Calculated properties

Crystal	Theory	Remark	Ea from the adsorbed reactant [eV]
cleavage of Si(CH3)(OC(CH3)(CHC(CH3)(O))) adsorbed on Cu(111) into surface-bound SiOC(CH3)(CHC(CH3)(O)) and CH3 fragments	r2SCAN+rVV10//rev-vdW-DF2	the same calculation in rev-vdW-DF2 missed its lab check	1.60